Formula	Space group	Case	Method	Remark	Energy of formation [eV]
Hf2 Rh1 Zr1	P4/mmm	neutral Zr_{i}, supercell size: 32 atoms, reference: pure elements	r²SCAN+SOC	doubtful: it includes the strain energy of another functional's geometry	3.73
Ge4 Ir3 La2 Zn1	C222	neutral V_{Ir} (5-fold site), supercell size: 30 atoms, reference: pure elements	mBEEF	doubtful: it includes the strain energy of another functional's geometry	1.87
Au4 In1 Mg1 Sc2	R-3m	neutral V_{In}, supercell size: 32 atoms, reference: pure elements	rev-vdW-DF2	doubtful: it includes the strain energy of another functional's geometry	1.67
Al1 B3 Ca1 O7	Cmme	neutral V_{Al}, supercell size: 48 atoms, reference: pure elements	GGA-PBEsol	-	11.99
Ba2Al	I4/mmm	neutral Al vacancy, 27-atom cell, Al-rich	HSE06	doubtful: it includes the strain energy of another functional's geometry	0.43
C2 Mn1 Ru1 Y1	I-4m2	neutral V_{Ru}, supercell size: 25 atoms, reference: pure elements	HSE06	doubtful: it includes the strain energy of another functional's geometry	1.58
KNaTiF6	P312	neutral Ti interstitial, 27-atom cell, from the pure elements	HSE06	doubtful: it includes the strain energy of another functional's geometry	-1.74
S4 Se1 Te1 Zn6	Cm	neutral V_{Zn} (site 5 of 6), supercell size: 36 atoms, reference: pure elements	MACE-MPA-0+D3(BJ) (machine-learned potential)	-	2.46
Al1 Mo4 Ti1 W2	R-3m	neutral V_{Ti}, supercell size: 32 atoms, reference: pure elements	r²SCAN+rVV10+SOC	-	4.15
Mg1 Pt4 Sc1 Si2	Amm2	neutral Mg_{Si} (9-fold site), supercell size: 24 atoms, reference: pure elements	HSE06	doubtful: it includes the strain energy of another functional's geometry	0.92
Pt3 Rh1 Sb8	R-3	neutral V_{Sb} (next to 3 Pt and 1 Sb), supercell size: 24 atoms, reference: pure elements	GGA-PBEsol	-	2.90
Ir5 Rh3	Cmmm	neutral V_{Ir} (site 3 of 3), 32-atom cell, Ir-rich growth conditions	r²SCAN	-	1.64
Ba2 Fe1 O6 Zr1	I4/mmm	neutral V_{O}, supercell size: 30 atoms, reference: pure elements	GGA-PBEsol	doubtful: the cell isn't fully relaxed	4.13
C1 Hf2 N3 Zr2	R-3m	neutral V_{Hf}, supercell size: 32 atoms, reference: pure elements	GGA-PBEsol	doubtful	3.14
Cd6 S1 Se7 Zn2	P3m1	neutral V_{Cd} (site 4 of 6), supercell size: 48 atoms, reference: pure elements	r²SCAN	-	3.63
Hf1 Ru3 Sc2	P4/mmm	neutral V_{Sc}, supercell size: 24 atoms, reference: pure elements	r²SCAN+SOC	-	5.38